We ran PBE on Nb4V2Ir6Zn in R-3m and found that its largest spin moment on one atom is 0.000 μB.
We ran PBEsol+U on Cs3CuF5 in P4/mbm (uniaxial strain ∥ [110]: +1.5%) and found that its largest spin moment on one atom is 0.709 μB.
When manganese monoselenide (MnSe) in R-3m ((0001)-plane biaxial strain: +2%, cell clamped out of plane) is calculated with vdW-DF, the largest spin moment on one atom is 4.400 μB.
We ran r2SCAN on KCrVO5 in Pmn2_1 and found that its largest spin moment on one atom is 1.900 μB.
We ran PBEsol on HfWTi2O8 in Imm2 (-1.6% uniaxial strain along [010]) and found that its largest spin moment on one atom is 0.432 μB, its energy relative to the unstrained cell is 3.448 meV/atom and its uniaxial stress, positive in tension is -5.926 GPa.
We ran LAK on PbMn2GeO6 in P4mm and found that its largest spin moment on one atom is 2.846 μB.
We ran WC+U on AgCuCr2O4 in C2/m (+6.75% shear strain between [100] and [010]) and found that its largest spin moment on one atom is 2.684 μB.
We ran PBEsol on Cd2MoSiO6 in Fm-3m (remark: doubtful) and found that its largest spin moment on one atom is 0.776 μB.
We ran PBE+U on GdCu3Ga7 in R-3c and found that its largest spin moment on one atom is 6.920 μB.
We ran PBE on Ti10NiAl4Sb in I422 and found that its largest spin moment on one atom is 0.000 μB.
When Pb4CrV3O13 in R3m is calculated with r2SCAN, the largest spin moment on one atom is 2.760 μB.
We ran revTPSS on Bi2FeAlO6 in R3 (ε_biax = +1.6% in the (11-20) plane) and found that its largest spin moment on one atom is 3.986 μB.
When AuFeOTe in Cmme is calculated with HSE06, the largest spin moment on one atom is 3.455 μB.
When Zr4MoNi in F-43m is calculated with PBE, the largest spin moment on one atom is 0.000 μB.
We ran PBEsol on Bi2ScFeO6 in R3 (ε_biax = +3% in the (11-20) plane) and found that its largest spin moment on one atom is 3.937 μB, its energy relative to the unstrained cell is 10.02 meV/atom and its mean in-plane stress, positive in tension is 4.159 GPa.
We ran PBE+U on Ag2ZnCrF7 in Imma and found that its largest spin moment on one atom is 2.920 μB.